At the LDA (VWN) level, PbCdSSe (R3m) shows an electron effective mass m* of 0.20 m0.

At the PBE+D3(BJ) level, ordered Cd0.5Hg0.5I2 (P-4m2) (-0.75% biaxial strain in the (001) plane) shows a strain perpendicular to the (001) plane of 1.032 %.

At the DFT-r2SCAN level, HfNbNO3 (P21) (-1.5% biaxial strain in the (001) plane) (remark: doubtful) shows an electron effective mass m* of 2.24 m0.

According to DFT (LDA), Ti3Cu2Ag (Pmmn) has an E_form of -0.11 eV atom⁻¹.